Calculations on the (100) surface of Na2UTe2O10 (space group C2/m) (ending in Na over O, from the bulk band edges) with DFT (r2SCAN) yield an ionization potential of 5.52 eV.

Calculations on the (010) surface plane of SeS (space group Fddd) (terminated by S over 2 Se, from the bulk band edges) with r²SCAN+rVV10 yield an ionization potential of 5.37 eV.

With r²SCAN+rVV10, we obtain for the (10-1) surface of C6H3Li2N3O7 (space group P21) (ending in H (out of LiH) over H (out of NH), CO (out of LiCO2N), CH, half a plane of O, LiON (out of LiCO2N), C, O, N (out of NH), CON, Li (out of LiH) and O, from the bulk band edges) an ionization potential of 6.60 eV.

With hybrid DFT (HSE06), we obtain for the (100) surface plane of KAgSe (space group P4/nmm) (terminated by KAgSe over KAgSe, from the bulk band edges) an ionization potential of 4.25 eV.

With hybrid DFT (HSE06), we obtain for the (101) surface plane of BaMoO4 (space group I4_1/amd) (terminated by Ba over 2 O, from the bulk band edges) an ionization potential of 6.60 eV.

Calculations on the (001) surface of Ba3Al2As4 (space group Pnma) (ending in Ba over As, from the bulk band edges) with hybrid DFT (HSE06) yield an ionization potential of 3.14 eV.

With DFT (r2SCAN), we obtain for the (20-1) surface plane of Mg3Nb2O8 (space group C2/m) (terminated by O over Nb, from the bulk band edges) an ionization potential of 9.10 eV.

With hybrid DFT (HSE06), we obtain for the (11-20) surface plane of CaY2ZrO6 (space group R3) (terminated by O over O and O, from the bulk band edges) an ionization potential of 7.32 eV.

With DFT (r2SCAN), we obtain for the (110) surface plane of Cu2ZnSiSe3S (space group Cm) (terminated by half a plane of Se over Cu, from the bulk band edges) an ionization potential of 5.53 eV.

Calculations on the (211) surface of BaSrNb4O12 (space group P4/mmm) (ending in half a plane of O over 2 Nb, from the bulk band edges) with DFT (r2SCAN) yield an ionization potential of 6.73 eV.

With DFT (r2SCAN), we obtain for the (101) surface plane of MgScRhO4 (space group Imma) (terminated by half a plane of Sc over Mg, from the bulk band edges) an ionization potential of 3.21 eV.

Calculations on the (11-1) surface plane of Cu2ZnSnSeS3 (space group P1) (terminated by SnS2 over Cu, from the bulk band edges) with DFT (r2SCAN) yield an ionization potential of 5.26 eV.

With hybrid DFT (HSE06), we obtain for the (130) surface plane of CsFe2Se3 (space group Cmcm) (terminated by Se over Se, from the bulk band edges) an ionization potential of 5.83 eV.

Calculations on the (100) surface plane of TcP3 (space group Pnma) (terminated by P over Tc, from the bulk band edges) with DFT (r2SCAN) yield an ionization potential of 5.14 eV.

With DFT (r2SCAN), we obtain for the (310) surface plane of Sr2PrCu2GaO7 (space group Ima2) (terminated by Cu over Cu and Sr, from the bulk band edges) (remark: 4f levels left out) an ionization potential of 4.65 eV.

Calculations on the (10-1) surface plane of Na3YBr6 (space group P2_1/c) (terminated by Br over Br, Br and Na, from the bulk band edges) with r²SCAN+rVV10 yield an ionization potential of 7.59 eV.